{"compound": "Cu12Ga3Ge", "space_group": "No. 25", "method": "r2SCAN", "net magnetic moment [μB per atom]": 0.00}
{"compound": "SrUO4", "space_group": "No. 57", "method": "r2SCAN", "net magnetic moment [μB per atom]": 0.00}
{"compound": "PaCr2B6", "space_group": "No. 71", "method": "r2SCAN", "net magnetic moment [μB per atom]": 0.00}
{"compound": "RbInTe", "space_group": "No. 62", "method": "HSE06+D3", "net magnetic moment [μB per atom]": 0.00}